Simulation summary

* elementary step HI_ad → H_ad + I_ad on the Mo(110) surface in the presence of 2.7 coadsorbed CH2CHCH2 per nm², 1.12 nm² cell: rev-vdW-DF2 (remark: this method missed its lab check on clean surfaces' barriers; any barrier to entering the layer is left out) E_TS relative to the gas-phase reactant -0.48 eV
* *HCOOH → *CHOH + *O on PF3*-precovered Rh(111), 3.0 PF3* nm⁻², 1.01 nm² cell: RPBE//rev-vdW-DF2 (remark: the barrier may be too high, as the path starts above the reactants' lowest state; any barrier to entering the layer is left out) E_TS relative to the gas-phase reactant 1.27 eV
* *CH3OH → *CH3O + *H on CH2CHCH2*-precovered Ru(0001), 2.9 CH2CHCH2* nm⁻², 1.02 nm² cell: rev-vdW-DF2 (remark: this method missed its lab check on clean surfaces' barriers; any barrier to entering the layer is left out) E_TS relative to the gas-phase reactant -0.03 eV
* elementary step HCOOH(ad) → CHOH(ad) + O(ad) on acac-modified Ir(111) (ligand density 1.9 nm⁻²), 1.61 nm² cell, acac: acetylacetonate: rev-vdW-DF2 (remark: this method missed its lab check on clean surfaces' barriers; any barrier to entering the layer is left out) E_TS relative to the gas-phase reactant 0.16 eV